formula & case & functional & remark & equilibrium defect charge state across the full band gap of Si$_{0.75}$Ge$_{0.25}$ [e] \\
\hline
O vacancy near the interface of SiO$_2$ on Si$_{0.75}$Ge$_{0.25}$(001) strained to Si & site in the amorphous SiO$_2$ film, 4.2 Å off interface 1, CN = 2 (Si) & TASK & one site in one model; shallow levels aren't counted & 0.00 \\
interstitial O near the interface of HfO2/SiO2 on Si0.75Ge0.25(001) strained to Si & 0.0 Å into the Si0.75Ge0.25 from interface 1, the upper (001) face of Si0.75Ge0.25 against SiO2, bonded to 2 Si at charge 0, bonded to 2 Si at charge -2 & HISS & one site in one model; shallow levels aren't counted; the defect moves or rebonds away from this site & 0.00 \\
N on Si's site with added H near the interface of pseudomorphic Si0.75Ge0.25 on Si(001) & 0.3 Å on the silicon side of interface no. 1 & HISS & one site in one model; shallow levels aren't counted & 0.00 \\